- cubic elpasolite Cs2KInCl6, (110) face, film thickness 7.7 Å: PBEsol+D3(BJ) (remark: doubtful: it includes the strain energy of another functional's geometry) surface energy per unit area 0.27 J/m²
- CaBi2O4 (Fdd2, No. 43), (010) face, film thickness 14.9 Å: DFT-LDA surface energy per unit area 0.64 J/m²
- ULa2O6 (P-3m1, No. 164), (11-20) face, film thickness 7.8 Å: r2SCAN+rVV10 surface energy per unit area 1.19 J/m²
- NbVMo2 (Fm-3m), (110) surface, 4.4 Å film: HISS+SOC (remark: doubtful: it includes the strain energy of another functional's geometry) surface energy per unit area 3.03 J/m²
- Hf2CoGe2 (P4/mbm, No. 127), (100) face, film thickness 6.2 Å: r2SCAN+rVV10 surface energy per unit area 2.04 J/m²
- CsOsNO3 (Pnma), (010) surface, 7.3 Å film: HSE surface energy per unit area 0.09 J/m²
- TaVMo (P4/nmm, No. 129), (100) face, film thickness 4.7 Å: MACE-MPA-0 (machine-learned potential) surface energy per unit area 2.95 J/m²
- Ca5Ga (P4/mmm, No. 123), (110) face, film thickness 7.9 Å: r²SCAN surface energy per unit area 0.55 J/m²
- NaBeP (P-6m2), (11-20) surface, 14.6 Å film: r²SCAN surface energy per unit area 1.00 J/m²
- AuCuF6 (R-3, No. 148), (11-20) face, film thickness 10.6 Å: PET-MAD-S 1.6+D3(BJ) (machine-learned potential) surface energy per unit area 0.63 J/m²
- Po (R-3m, No. 166), (10-10) face, film thickness 8.2 Å: GGA-PBEsol surface energy per unit area 0.28 J/m²
- CaPtAs (P-6m2, No. 187), (11-20) face, film thickness 6.3 Å: SG4 (remark: doubtful: it includes the strain energy of another functional's geometry) surface energy per unit area 1.12 J/m²
- Nb3Al2C (P4132, No. 213), (001) face, film thickness 8.8 Å: MACE-MPA-0 (machine-learned potential) surface energy per unit area 2.30 J/m²
- InAsF6 (R-3, No. 148), (11-20) face, film thickness 15.2 Å: GGA-PBEsol surface energy per unit area 0.06 J/m²
- Ca5LaN4 (C2/m, No. 12), (100) face, film thickness 7.6 Å: GGA-PBEsol surface energy per unit area 0.62 J/m²
- CeIrSb (Pnma), (010) surface, 6.8 Å film: GGA-PBEsol surface energy per unit area 1.27 J/m²
- Sc3Zn4Si2 (P-62m, No. 189), (10-10) face, film thickness 5.6 Å: DFT-LDA (remark: doubtful: it includes the strain energy of another functional's geometry) surface energy per unit area 2.06 J/m²
- PtPd5 (C2/m, No. 12), (010) face, film thickness 8.2 Å: r²SCAN surface energy per unit area 1.80 J/m²
- Sc6Te2Se (C2/m, No. 12), (010) face, film thickness 3.8 Å: r²SCAN surface energy per unit area 1.18 J/m²
- Ba2SrMg (P4mm, No. 99), (110) face, film thickness 9.0 Å: MACE-MPA-0 (machine-learned potential) surface energy per unit area 0.31 J/m²
- Mg2Pd3Sn2 (R3m), (11-20) surface, 9.0 Å film: PET-OMat-S (machine-learned potential) surface energy per unit area 0.84 J/m²
- HgZn4SeTe4 (Cm, No. 8), (010) face, film thickness 6.4 Å: r²SCAN surface energy per unit area 0.29 J/m²
- Si2CSn (Fmm2, No. 42), (100) face, film thickness 12.8 Å: GGA-PBEsol surface energy per unit area 1.03 J/m²
- YCo4Sn2Ge4 (I-42m, No. 121), (001) face, film thickness 8.3 Å: r²SCAN surface energy per unit area 1.30 J/m²